At the HISS level, ordered Mg₀.₇₅Hg₀.₂₅S (Cmmm, no. 65) (sheared by +1.8% between the [100] and [010] axes) shows a computed direct band gap of 1.588 eV, a strain-induced change in total energy of 0.912 meV/atom and a τ_shear of 0.881 GPa.

At the r²SCAN+D3(BJ) level, ordered Sb₂Te₂.₇₅S₀.₂₅ (Pm, no. 6) shows a CBM effective mass of 0.24 m_0.

According to PET-OMat-S (machine-learned potential), In2Al3As3P2 (R3m) has a formation enthalpy of -0.39 eV/atom.

At the HSE level, AuInO₄Ra₂ (P4/mmm, no. 123) (+1.5% (110) biaxial strain, out-of-plane dimension fixed) shows a softest optical mode frequency at q = 0 (negative if unstable) of 49.61 cm⁻¹.

According to GGA-PBEsol, Rb2NaTa3O9 (P-3m1) (remark: without LO-TO splitting) has an ω_max(Γ) of 884 cm⁻¹.

According to GGA-PBEsol, ordered Al₀.₇₅In₀.₂₅P (Cm, no. 8) has a formation enthalpy of -0.47 eV/atom.

At the r²SCAN level, Co₂Si₂V (I4/mmm, no. 139) shows a formation enthalpy of -0.26 eV/atom.

According to HISS+SOC, α-Bi₂O₅Se has a computed band gap of 4.24 eV.